Calculated properties

With harmonic transition-state theory on r2SCAN+rVV10//rev-vdW-DF2, we obtain for the Langmuir–Hinshelwood step H2* + I* → HI* + H* on Si-terminated Mo5Si3(110) (remark: the same calculation in rev-vdW-DF2 missed its lab check on barriers) a base-10 logarithm of the per-site forward rate constant in s⁻¹ at 200 °C and unit coverages of -4.5, a base-10 logarithm of the per-site forward rate constant in s⁻¹ at 300 °C and unit coverages of -2.1, a base-10 logarithm of the per-site forward rate constant in s⁻¹ at 400 °C and unit coverages of -0.3 and a log10 of the reverse reaction rate per site in s⁻¹ at unit coverages and 300 °C of 9.1.
Calculations on the reaction CHCHCHC* → CHCHC* + CH* on Mo/Si-terminated tetragonal MoSi2(110) with harmonic transition-state theory on r2SCAN+rVV10//rev-vdW-DF2 (remark: the same calculation in rev-vdW-DF2 missed its lab check on barriers) yield a 200 °C forward rate constant, log10(k/s⁻¹) of -1.2, a 300 °C forward rate constant, log10(k/s⁻¹) of 1.4, a 400 °C forward rate constant, log10(k/s⁻¹) of 3.2 and a log10 of the reverse reaction rate per site in s⁻¹ at unit coverages and 300 °C of -8.0.
Calculations on Co(CH3C(O)CC(CH3)O)* dissociating to Co* + CH3C(O)CC(CH3)O* on CoSi2(110) terminated by both Co and Si with harmonic transition-state theory on optB88-vdW//rev-vdW-DF2 (remark: the same calculation in rev-vdW-DF2 missed its lab check on barriers; the barrier may be too low, as DFT didn't follow the whole path) yield a 200 °C forward rate constant, log10(k/s⁻¹) of 9.3, a 300 °C forward rate constant, log10(k/s⁻¹) of 9.9 and a 400 °C forward rate constant, log10(k/s⁻¹) of 10.3.
With harmonic transition-state theory on RPBE//rev-vdW-DF2, we obtain for the Rh(CH2CHCH2)3 + O → Rh(CH2CHCH2)2 + CH2CH(CH2)O reaction with all species adsorbed on Rh(100) (remark: a bond is so stretched that an adsorbate may be little more than its pieces; the barrier may be far too high, as the path may not begin at the reactant's lowest pose; the path may not begin at the reactant's pose; DFT didn't follow the whole path) a base-10 logarithm of the per-site forward rate constant in s⁻¹ at 200 °C and unit coverages of -0.4, a base-10 logarithm of the per-site forward rate constant in s⁻¹ at 300 °C and unit coverages of 1.8 and a base-10 logarithm of the per-site forward rate constant in s⁻¹ at 400 °C and unit coverages of 3.3.
With harmonic transition-state theory on optB88-vdW//rev-vdW-DF2, we obtain for the reaction Co(CH3C(O)CHC(CH2)O)(acac)2* → Co(acac)2* + CH3C(O)CHC(CH2)O* on Co(0001) (acac: acetylacetonate) (remark: the same calculation in rev-vdW-DF2 missed its lab check on barriers; close to its periodic image, so may depend on the cell's size; only an estimate, as no saddle converged) a 200 °C forward rate constant, log10(k/s⁻¹) of -1.8, a 300 °C forward rate constant, log10(k/s⁻¹) of 0.4, a 400 °C forward rate constant, log10(k/s⁻¹) of 2.0 and a log10 of the reverse reaction rate per site in s⁻¹ at unit coverages and 300 °C of -0.5.
With harmonic transition-state theory on RPBE//rev-vdW-DF2, we obtain for N2O* → N2* + O* on Ru(0001) precovered with 0.6 cymene nm⁻² (1.59 nm² cell, cymene: p-cymene) a 200 °C forward rate constant, log10(k/s⁻¹) of 11.6, a 300 °C forward rate constant, log10(k/s⁻¹) of 11.8, a 400 °C forward rate constant, log10(k/s⁻¹) of 11.9 and a log10 of the reverse reaction rate per site in s⁻¹ at unit coverages and 300 °C of -15.3.
With harmonic transition-state theory on optB88-vdW//rev-vdW-DF2, we obtain for the reaction Ru(chd)(CO)3* → Ru(chd)(CO)2* + CO* on Al-terminated RuAl(100) precovered with 22.3 Ru per nm² (1.61 nm² cell, chd: 1,3-cyclohexadiene) (remark: the same calculation in rev-vdW-DF2 missed its lab check on clean surfaces' barriers; the surface itself rearranges; the layer rearranges into a higher form than its reference, and a lower one may exist; an adsorbate's ring lies on the surface, and has nearly left its metal; it may split as it lands; the barrier may be too high, as the path starts above the reactants' lowest state; the search may have missed a lower arrangement of the layer; may be too fast, as any rise to the separated fragments isn't counted) a 200 °C forward rate constant, log10(k/s⁻¹) of 8.6, a 300 °C forward rate constant, log10(k/s⁻¹) of 9.4 and a 400 °C forward rate constant, log10(k/s⁻¹) of 10.0.
With harmonic transition-state theory on rev-vdW-DF2, we obtain for the reaction Ir(EtCp)(cod)* → Ir(EtCp)* + cod* on Ir(111) precovered with 3.7 CO per nm² (1.61 nm² cell, cod: 1,5-cyclooctadiene) (remark: this method missed its lab check on clean surfaces' barriers; the barrier may be too high, as the path starts above the reactants' lowest state; a lower path, on which other bonds change too, may exist; DFT didn't follow the whole path; may be too fast, as any rise to the separated fragments isn't counted) a 200 °C forward rate constant, log10(k/s⁻¹) of -5.2, a 300 °C forward rate constant, log10(k/s⁻¹) of -1.9, a 400 °C forward rate constant, log10(k/s⁻¹) of 0.4 and a log₁₀ of the reaction probability per gas-surface collision at 300 °C, without blocking by the layer of -8.0.
Calculations on the decomposition of surface-bound Ni(CO)4 to surface-bound Ni(CO)3 and CO on aluminum-terminated Ni2Al3(10-11) with harmonic transition-state theory on r2SCAN+rVV10//rev-vdW-DF2 (remark: the same calculation in rev-vdW-DF2 missed its lab check on barriers) yield a 200 °C forward rate constant, log10(k/s⁻¹) of 10.3, a 300 °C forward rate constant, log10(k/s⁻¹) of 10.7, a 400 °C forward rate constant, log10(k/s⁻¹) of 10.9 and a log10 of the reactive sticking probability at 300 °C of 0.0.
Calculations on CHOH(ads) → COH(ads) + H(ads) on Al/Cu-terminated η2-CuAl(001) in the b < c < a axis setting with harmonic transition-state theory on r2SCAN+rVV10//rev-vdW-DF2 (remark: the same calculation in rev-vdW-DF2 missed its lab check on barriers) yield a 200 °C forward rate constant, log10(k/s⁻¹) of -3.0, a 300 °C forward rate constant, log10(k/s⁻¹) of -0.1, a 400 °C forward rate constant, log10(k/s⁻¹) of 2.0 and a log10 of the reverse reaction rate per site in s⁻¹ at unit coverages and 300 °C of 7.2.
Calculations on the dissociation of SiH3Cl* into SiH2Cl* and H* on the Si-terminated C54 TiSi2(111) surface precovered with 15.4 F atoms/nm² (1.36 nm² cell) with harmonic transition-state theory on RPBE//rev-vdW-DF2 (remark: the surface itself rearranges; the layer rearranges into a lower form than its reference; the layer has a lower arrangement that the search missed; the barrier may be too high, as the path starts above the reactants' lowest state; counts from the reactant's rearranged layer; the top may be too high, as its layer is in a higher form than the reactant's; may include a further rebuilding of the surface) yield a 200 °C forward rate constant, log10(k/s⁻¹) of -22.1, a 300 °C forward rate constant, log10(k/s⁻¹) of -16.4 and a 400 °C forward rate constant, log10(k/s⁻¹) of -12.4.
Calculations on the step SiH2I2* → SiH2I* + I* on I-precovered NiSi(111) (Ni/Si termination, 5.2 I nm⁻²) (1.16 nm² cell) with harmonic transition-state theory on optB88-vdW//rev-vdW-DF2 (remark: the same calculation in rev-vdW-DF2 missed its lab check on clean surfaces' barriers; it may split as it lands; the surface itself rearranges) yield a 200 °C forward rate constant, log10(k/s⁻¹) of -5.4, a 300 °C forward rate constant, log10(k/s⁻¹) of -2.3 and a 400 °C forward rate constant, log10(k/s⁻¹) of -0.2.
With harmonic transition-state theory on RPBE//rev-vdW-DF2, we obtain for the reaction Si3H8* → SiH3SiH2* + SiH3* on Si-terminated Mo3Si(110) precovered with 3.7 N(CH3)2 per nm² (1.35 nm² cell) (remark: the layer rearranges into a higher form than its reference, and a lower one may exist; an adsorbate has partly split; the search may have missed a lower arrangement of the layer) a 200 °C forward rate constant, log10(k/s⁻¹) of 8.5, a 300 °C forward rate constant, log10(k/s⁻¹) of 9.2, a 400 °C forward rate constant, log10(k/s⁻¹) of 9.7 and a log10 of the reverse reaction rate per site in s⁻¹ at unit coverages and 300 °C of 6.6.
With harmonic transition-state theory on r2SCAN+rVV10//rev-vdW-DF2, we obtain for the reaction SiH2I2* → SiHI2* + H* on Si-terminated TaSi2(10-12) precovered with 7.9 CH3O per nm² (1.53 nm² cell) (remark: the same calculation in rev-vdW-DF2 missed its lab check on clean surfaces' barriers; the surface itself rearranges; the layer rearranges into a lower form than its reference; an adsorbed state may be short-lived; it may split as it lands; the layer has a lower arrangement that the search missed; counts from the reactant's rearranged layer; the top may be too high, as its layer is in a higher form than the reactant's; the search may have missed a lower arrangement of the layer; may include a further rebuilding of the surface) a 200 °C forward rate constant, log10(k/s⁻¹) of -3.4, a 300 °C forward rate constant, log10(k/s⁻¹) of -0.6 and a 400 °C forward rate constant, log10(k/s⁻¹) of 1.4.
Calculations on the reaction MoH2Cp2* + H* → MoH2(Cp)* + CpH* on Mo(110) precovered with 11.4 H per nm² (1.75 nm² cell) with harmonic transition-state theory on optB88-vdW//rev-vdW-DF2 (remark: the same calculation in rev-vdW-DF2 missed its lab check on clean surfaces' barriers; an adsorbate's ring lies on the surface, and has nearly left its metal; an adsorbed state may be short-lived; the barrier may be far too high, as the path may not begin at the reactant's lowest pose; the barrier may be too low, as DFT didn't follow the whole path; DFT didn't follow the whole path; may be too fast, as any rise to the separated fragments isn't counted) yield a base-10 logarithm of the per-site forward rate constant in s⁻¹ at 200 °C and unit coverages of -6.9, a base-10 logarithm of the per-site forward rate constant in s⁻¹ at 300 °C and unit coverages of -3.3 and a base-10 logarithm of the per-site forward rate constant in s⁻¹ at 400 °C and unit coverages of -0.8.
Calculations on the reaction Cu(hfac)(vtms)* → Cu(hfac)* + vtms* on Al-terminated θ-CuAl2(001) precovered with 13.7 H per nm² (1.83 nm² cell, hfac: hexafluoroacetylacetonate, vtms: vinyltrimethylsilane, SiC5H12) with harmonic transition-state theory on RPBE//rev-vdW-DF2 (remark: the surface itself rearranges; the layer rearranges into a higher form than its reference, and a lower one may exist; it may split as it lands; the barrier may be far too high, as the path may not begin at the reactant's lowest pose; the saddle has no imaginary mode on a rigid slab; may include a further rebuilding of the surface; may be too fast, as any rise to the separated fragments isn't counted; further bonds break past the saddle) yield a 200 °C forward rate constant, log10(k/s⁻¹) of -7.5, a 300 °C forward rate constant, log10(k/s⁻¹) of -4.0 and a 400 °C forward rate constant, log10(k/s⁻¹) of -1.5.
With harmonic transition-state theory on optB88-vdW//rev-vdW-DF2, we obtain for the reaction Hf(NH3)CpCl2* → Hf(NH2)CpCl2* + H* on Hf/N-terminated HfN(100) (remark: the same calculation in rev-vdW-DF2 missed its lab check on barriers; the barrier may be too low, as DFT didn't follow the whole path) a 200 °C forward rate constant, log10(k/s⁻¹) of 7.8, a 300 °C forward rate constant, log10(k/s⁻¹) of 8.7, a 400 °C forward rate constant, log10(k/s⁻¹) of 9.4 and a log10 of the reverse reaction rate per site in s⁻¹ at unit coverages and 300 °C of -9.1.
Calculations on the reaction ZrCp2* → Zr(cyclo[CCHCHCHCH])(Cp)* + H* on Al-terminated D023-ZrAl3(110) with harmonic transition-state theory on optB88-vdW//rev-vdW-DF2 (remark: the same calculation in rev-vdW-DF2 missed its lab check on barriers) yield a 200 °C forward rate constant, log10(k/s⁻¹) of 4.0, a 300 °C forward rate constant, log10(k/s⁻¹) of 5.4 and a 400 °C forward rate constant, log10(k/s⁻¹) of 6.5.
Calculations on the elementary step SiBr3I* → SiBr2I* + Br* on the Si-terminated (210) surface of HfSi (cell with b < c < a) with harmonic transition-state theory on rev-vdW-DF2 (remark: this method missed its lab check on barriers; an adsorbate has partly split; a pose with a barely broken bond is lower; a lower path, on which other bonds change too, may exist; the barrier may be too low, as DFT didn't follow the whole path; it probably has a faster way to split) yield a 200 °C forward rate constant, log10(k/s⁻¹) of 9.6, a 300 °C forward rate constant, log10(k/s⁻¹) of 10.0 and a 400 °C forward rate constant, log10(k/s⁻¹) of 10.2.
With harmonic transition-state theory on rev-vdW-DF2, we obtain for the reaction Si2H6* → SiH3SiH2* + H* on Si-terminated NbSi2(10-12) precovered with 3.9 N(CH3)2 per nm² (1.53 nm² cell) (remark: this method missed its lab check on clean surfaces' barriers; the layer rearranges into a higher form than its reference, and a lower one may exist; an adsorbed state may be short-lived) a 200 °C forward rate constant, log10(k/s⁻¹) of 13.0, a 300 °C forward rate constant, log10(k/s⁻¹) of 13.0 and a 400 °C forward rate constant, log10(k/s⁻¹) of 13.0.
Calculations on the WCl6 + H → WCl5 + HCl reaction with all species adsorbed on W(110) with harmonic transition-state theory on optB88-vdW//rev-vdW-DF2 (remark: the same calculation in rev-vdW-DF2 missed its lab check on barriers; only an estimate, as no saddle converged; further bonds break past the saddle) yield a base-10 logarithm of the per-site forward rate constant in s⁻¹ at 200 °C and unit coverages of 7.1, a base-10 logarithm of the per-site forward rate constant in s⁻¹ at 300 °C and unit coverages of 8.1, a base-10 logarithm of the per-site forward rate constant in s⁻¹ at 400 °C and unit coverages of 8.8 and a log10 of the reverse reaction rate per site in s⁻¹ at unit coverages and 300 °C of -5.0.
With harmonic transition-state theory on RPBE//rev-vdW-DF2, we obtain for Al(CH3)2Cl* → Al(CH3)2* + Cl* on Al/Sc-terminated Al3Sc(111) with 8.6 preadsorbed CH3 per nm² (1.16 nm² cell) (remark: may be too fast, as any rise to the separated fragments isn't counted; the reactant is unbound in this method, so this means little) a 200 °C forward rate constant, log10(k/s⁻¹) of -10.0, a 300 °C forward rate constant, log10(k/s⁻¹) of -6.3 and a 400 °C forward rate constant, log10(k/s⁻¹) of -3.6.
With harmonic transition-state theory on optB88-vdW//rev-vdW-DF2, we obtain for the reaction Al(EtCp)I* → Al(EtCp)* + I* on Al-terminated NiAl(100) (remark: the same calculation in rev-vdW-DF2 missed its lab check on barriers; an adsorbate's ring lies on the surface, and has nearly left its metal; close to its periodic image, so may depend on the cell's size) a 200 °C forward rate constant, log10(k/s⁻¹) of 10.9, a 300 °C forward rate constant, log10(k/s⁻¹) of 11.3, a 400 °C forward rate constant, log10(k/s⁻¹) of 11.5 and a log10 of the reverse reaction rate per site in s⁻¹ at unit coverages and 300 °C of 8.4.
Calculations on the reaction SiHCl3* → SiCl3* + H* on Si-terminated PtSi(011) (axes b < a < c) precovered with 3.8 CH3 per nm² (1.58 nm² cell) with harmonic transition-state theory on RPBE//rev-vdW-DF2 (remark: may be too fast, as any rise to the separated fragments isn't counted; the reactant is unbound in this method, so this means little) yield a 200 °C forward rate constant, log10(k/s⁻¹) of 9.8, a 300 °C forward rate constant, log10(k/s⁻¹) of 10.2 and a 400 °C forward rate constant, log10(k/s⁻¹) of 10.5.
With harmonic transition-state theory on RPBE//rev-vdW-DF2, we obtain for the reaction TiCl4* + Al* → TiCl3* + AlCl* on Al-terminated γ-TiAl(110) precovered with 17.5 Al per nm² (1.37 nm² cell) (remark: the barrier may be too low, as DFT didn't follow the whole path; DFT didn't follow the whole path; may be too fast, as any rise to the separated fragments isn't counted) a base-10 logarithm of the per-site forward rate constant in s⁻¹ at 200 °C and unit coverages of 12.2, a base-10 logarithm of the per-site forward rate constant in s⁻¹ at 300 °C and unit coverages of 12.4 and a base-10 logarithm of the per-site forward rate constant in s⁻¹ at 400 °C and unit coverages of 12.5.
With harmonic transition-state theory on optB88-vdW//rev-vdW-DF2, we obtain for the SiHCl3* → SiHCl2* + Cl* elementary reaction on Si-terminated MnP-type RhSi ((011) facet, axes b < a < c) with an Rh precoverage of 20.2 per nm² (1.58 nm² cell) (remark: the same calculation in rev-vdW-DF2 missed its lab check on clean surfaces' barriers; an adsorbed state may be short-lived; it may split as it lands; the saddle is mainly another motion than the bond's breaking) a 200 °C forward rate constant, log10(k/s⁻¹) of 11.0, a 300 °C forward rate constant, log10(k/s⁻¹) of 11.2 and a 400 °C forward rate constant, log10(k/s⁻¹) of 11.4.
With harmonic transition-state theory on RPBE//rev-vdW-DF2, we obtain for the dissociation of adsorbed CH3CH2CH2 to adsorbed CH3CHCH2 and H on Sc/Si-terminated ScSi(010) (unit cell with c < a < b) a 200 °C forward rate constant, log10(k/s⁻¹) of 6.3, a 300 °C forward rate constant, log10(k/s⁻¹) of 7.6, a 400 °C forward rate constant, log10(k/s⁻¹) of 8.5 and a log10 of the reverse reaction rate per site in s⁻¹ at unit coverages and 300 °C of 11.3.